compound & space group & system & functional & result \\
\hline
Sn4AsTe2S & P2/m & neutral Sn vacancy (next to 1 As, 2 S and 3 Te), 32-atom cell, from the pure elements & PET-OMAD-S (machine-learned potential) & defect formation energy 0.8 eV \\
Tl2PbI4 & C2/m & - & DFT-PBEsol & θD^el 72.00 K \\